Computed values

| Crystal | System | Method | Remark | Result |
|---|---|---|---|---|
| bare (10-10) surface of wurtzite ZnO | reaction HfCl3* → HfCl2* + Cl* (further dissociation; following HfCl4 → HfCl3* + Cl*; the grafted Hf is bonded to three O of the surface), 1.34 nm² cell | transition-state theory on r2SCAN+rVV10 | not checked against measurements | lg(k/s⁻¹) at 100 °C 11.9; lg(k/s⁻¹) at 200 °C 12.1; lg(k/s⁻¹) at 300 °C 12.2; lg(k/s⁻¹) at 400 °C 12.2 |
| CH2CHCH2* ⟶ CH2CHCH* + H* at the Ni-terminated (100) facet of δ-phase Ni2Si (lattice constants b < a < c) | - | rev-vdW-DF2 | this method missed its lab check | forward barrier E_a,fwd, referenced to the adsorbed reactant 0.92 eV |